Computed values

Within LDA, orthorhombic MgZn₄O₅ (space group No. 71) (remark: doubtful) is found to have a reciprocal of the direction-averaged inverse hole effective mass of 1.020 m_e.
Within rev-vdW-DF2, triclinic H₆Cd₂SeSBr₆ (space group No. 1) (remark: doubtful) is found to have a reciprocal of the direction-averaged inverse hole effective mass of 1.004 m_e.
tetragonal Li₂TlAsS₄ (space group No. 121) was studied in TM (remark: doubtful), where its reciprocal of the direction-averaged inverse hole effective mass equals 0.742 m_e.
monoclinic Y₂Sc₂AlN₅ (space group No. 12) was studied in r²SCAN+rVV10, where its reciprocal of the direction-averaged inverse hole effective mass equals 0.416 m_e.
Within LDA, a sheet of SbSeCl (space group R-3m) (5 layers) is found to have a reciprocal of the direction-averaged inverse hole effective mass of 6.665 m_e.
Within OFR2, Rb2SnBr2Cl4 (space group I4/mmm) (remark: doubtful) is found to have a reciprocal of the direction-averaged inverse hole effective mass of 1.233 m_e.
Within PBEsol, NaZnHgGaO4 (space group I-4) is found to have a reciprocal of the direction-averaged inverse hole effective mass of 0.453 m_e, a Voigt–Reuss–Hill shear modulus of 25.72 GPa, a polycrystalline Young's modulus (Hill) of 70.73 GPa, a highest zone-center phonon frequency of the computed cell of 628.1 cm⁻¹, a mixing enthalpy with respect to I-42m NaHg₂GaO₄ and I-42m NaZn₂GaO₄ of -13.61 meV atom⁻¹ and a Poisson's ratio ν_H in the Hill approximation of 0.375.
Within PBEsol, orthorhombic Cs₂Mg₂Zn₆AsP₅ (space group No. 42) is found to have a reciprocal of the direction-averaged inverse hole effective mass of 0.350 m_e and a mixing enthalpy with respect to Pmm2 CsMgZn₃As₃ and Pmm2 CsMgZn₃P₃ of 5.843 meV atom⁻¹.
trigonal Al₃GaS₄F₄ (space group No. 156) was studied in HSE06+D3, where its reciprocal of the direction-averaged inverse hole effective mass equals 2.051 m_e and its mixing enthalpy with respect to P3m1 GaSF and P3m1 AlSF equals 0.362 meV atom⁻¹.
Within PBEsol, BeCuAgCl4 (space group I-4) is found to have a reciprocal of the direction-averaged inverse hole effective mass of 2.261 m_e, a Voigt–Reuss–Hill shear modulus of 7.05 GPa, a polycrystalline Young's modulus (Hill) of 19.38 GPa, a highest zone-center phonon frequency of the computed cell of 545.2 cm⁻¹, a mixing enthalpy with respect to I-42m BeCu₂Cl₄ and I-42m BeAg₂Cl₄ of 1.061 meV atom⁻¹ and a Poisson's ratio ν_H in the Hill approximation of 0.375.
trigonal ZrTi₂Pt₃Si₃ (space group No. 156) was studied in TM, where its reciprocal of the direction-averaged inverse hole effective mass equals 0.673 m_e.
Within r2SCAN, tetragonal CdZn₄O₅ (space group No. 82) is found to have a reciprocal of the direction-averaged inverse hole effective mass of 0.402 m_e.
monoclinic TaWReS₆ (space group No. 8) was studied in r²SCAN+D3(BJ), where its reciprocal of the direction-averaged inverse hole effective mass equals 0.750 m_e.
Within TASK, SrMg2H6 (space group P-31m) (remark: doubtful) is found to have a reciprocal of the direction-averaged inverse hole effective mass of 1.084 m_e.
Within optB88-vdW, monoclinic Cu₂Ag₂TiTe₄ (space group No. 5) (remark: doubtful) is found to have a reciprocal of the direction-averaged inverse hole effective mass of 0.647 m_e.
triclinic SeS₃ (space group No. 1) was studied in HSE06+D3(BJ), where its reciprocal of the direction-averaged inverse hole effective mass equals 0.368 m_e.